Sc8Ge3Te4S (No. 166); r2SCAN; absorption cross section per particle volume (C_abs/V) for a small sphere immersed in water, 400 to 700 nm 15 μm²/μm³; absorption cross section per particle volume (C_abs/V) for a small sphere immersed in water, 700 to 1350 nm 5.2 μm²/μm³
Zr6In5Ga (No. 71); r2SCAN; PDOS(EF) of zirconium 4d orbitals per eV per atom of Zr 0.86; PDOS(EF) of indium 5s orbitals per eV per atom of In 0.025; PDOS(EF) of indium 5p orbitals per eV per atom of In 0.16; PDOS(EF) of gallium 4s orbitals per eV per atom of Ga 0.018; PDOS(EF) of gallium 4p orbitals per eV per atom of Ga 0.18
La3OsCl3 (No. 11); r2SCAN+rVV10; mean atoms-in-molecules (AIM) charge on La 1.50 e; mean atoms-in-molecules (AIM) charge on Os -2.09 e; mean atoms-in-molecules (AIM) charge on Cl -0.81 e
YNi4P2 (No. 136); r2SCAN; interband ε2 at 0.5 eV 106; interband ε2 at 0.75 eV 51; interband ε2 at 1 eV 29; interband ε2 at 1.25 eV 24; interband ε2 at 1.5 eV 19; interband ε2 at 2 eV 13
Pt3Au (Pm-3m); r2SCAN; color coordinate L* 88; a* value -2; CIELAB b* 6; C* value in CIELAB color space 6
Sr3Ag8In3 (No. 71); r2SCAN; interband ε2 at 0.5 eV 92; interband ε2 at 0.75 eV 63; interband ε2 at 1 eV 45; interband ε2 at 1.25 eV 36; interband ε2 at 1.5 eV 21; interband ε2 at 2 eV 12
Cs2Hg2NpSe5 (No. 13); r2SCAN+rVV10; average volume per atom 32.9 A^3/atom
CsNiCl3 (P63/mmc); r2SCAN+U+rVV10; electron effective mass m* 13.00 m_e
MnCl2·4H2O (P21/c); r2SCAN+U+rVV10; ΔHf -1.22 eV/atom [measured: formation enthalpy = -404 kcal/mol for MnCl2(H2O)4]
NiRhIO6 (P-31c); r2SCAN; ΔHf -0.66 eV/atom
Na2Mn2Cl7 (No. 12); r2SCAN+U+rVV10; magnetic moment 0.00 μ_B/atom
K2IF (No. 129); r2SCAN+rVV10; energy above the convex hull 3 meV per atom; E_coh 3.37 eV/atom; mass per unit volume 3.09 g/cc; heat of formation with spin-orbit effects included -2.320 eV/atom
CrSnF4 (No. 15), 119Sn nuclear gamma resonance (NGR) spectrum; r2SCAN; Sn isomer shift relative to CaSnO3 or SnO2 4.64 mm/s; tin quadrupole splitting Δ 0.21 mm/s; Vzz at the Sn nucleus -2.30 ×10²¹ V/m²; quadrupole asymmetry parameter for tin 0.79
Y2Co5Zn5 (Pmmm); r2SCAN; magnetic moment 0.56 μ_B/atom
Na4Pb (No. 87); r2SCAN; average volume per atom 29.8 A^3/atom
Gd3CBr5 (No. 2); r2SCAN+rVV10; hole effective mass mh* at 12° from [010] 0.69 m_e; hole mass 21° off the ab-plane normal 3.7 m_e; hole effective mass at 5 degrees from the direction perpendicular to the bc plane 12 m_e
C10H13NO3 (P-1); r2SCAN+rVV10 shifted to the HSE06 gap; n(0) 1.85; electronic part of the relative permittivity (εel) 3.42; refractive index at a wavelength of 589 nm 1.94; optical birefringence (λ → ∞) 0.437; refractive-index anisotropy at 589 nm 0.556; Abbe number 11
Pd8GeSb2 (No. 12); r2SCAN; interband ε2 at 3 eV 9.7; interband ε2 at 5 eV 6.9
LaCm2N3 (No. 12); r2SCAN; mean atoms-in-molecules (AIM) basin volume for La 19.1 Å³; average QTAIM atomic volume of Cm 18.1 Å³; mean atoms-in-molecules (AIM) basin volume for N 15.2 Å³
Rb2LiPuBr5 (No. 36); r2SCAN+U; Vzz at the Li nucleus 0.103 ×10²¹ V/m²; quadrupole asymmetry parameter for lithium 0.43; size of the Li NMR quadrupolar coupling CQ 0.100 MHz; highest nuclear quadrupole resonance frequency of lithium 0.052 MHz
Mg5Pd2Zn (No. 55); r2SCAN; interband ε2 at 3 eV 7.4; interband ε2 at 5 eV 3.1
SrRh2GeAs (No. 107); r2SCAN; interband ε2 at 3 eV 11; interband ε2 at 5 eV 6.3
K5Cd3F12 (No. 189); r2SCAN; mean atoms-in-molecules (AIM) charge on K 0.89 e; mean atoms-in-molecules (AIM) charge on Cd 1.53 e; mean atoms-in-molecules (AIM) charge on F -0.75 e
NiIn2GeO6 (No. 146); r2SCAN+U; pressure derivative of the band gap 23.3 meV/GPa; calculated dE_g/d ln V -4.05 eV; normalized volume derivative of the magnetic moment, (V/M)(dM/dV) 0.00; bulk modulus of elasticity 174 GPa
Rb2NpBr4Cl2 (C2/m); r2SCAN+rVV10 shifted to the HSE06 gap; direct optical absorption onset E_onset at 1 μm⁻¹ 3.31 eV; calculated absorption onset energy minus bandgap 0.25 eV; direct optical absorption onset E_onset at 10 μm⁻¹ 4.27 eV; coefficient of direct absorption for 589 nm light 0.00 per μm; maximum theoretical PV efficiency for a 0.5-micrometer-thick absorber (direct absorption only) 1.2 %
Mn2VO3(PO4) (Cm); r2SCAN+U shifted to the HSE06 gap; n(0) 2.05; electronic part of the relative permittivity (εel) 4.19; refractive index at a wavelength of 589 nm 2.21; optical birefringence (λ → ∞) 0.149; refractive-index anisotropy at 589 nm 0.236; direct optical absorption onset E_onset at 1 μm⁻¹ 2.60 eV
La2C2Te (No. 15); r2SCAN; mean atoms-in-molecules (AIM) charge on La 1.70 e; mean atoms-in-molecules (AIM) charge on C -1.04 e; mean atoms-in-molecules (AIM) charge on Te -1.31 e
ZrPd2Au6 (No. 12); r2SCAN; C46 -2.3 GPa
La2AgAu (No. 11); r2SCAN; interband ε2 at 3 eV 5.4; interband ε2 at 5 eV 4.8
ZrNi6Ge6 (No. 191); r2SCAN; avg. Im ε_inter for λ from 800 to 2500 nm 25
Pt2PTe2 (P63/mmc); r2SCAN+rVV10; Re εr at 633 nm wavelength -3.6; ε″(633 nm) 23
Fe2Pd2Pt (No. 71); r2SCAN; distance between the nearest iron and palladium atoms 2.63 Å; distance between the nearest iron and platinum atoms 2.70 Å